First-principles data

- Ru₂Ni₂GeSi in No. 187: PET-OMat-S (machine-learned potential) formation enthalpy -0.26 eV per atom
- Pr₃LaCo₈P₈ in No. 123: DFT (PBE) formation enthalpy -0.99 eV per atom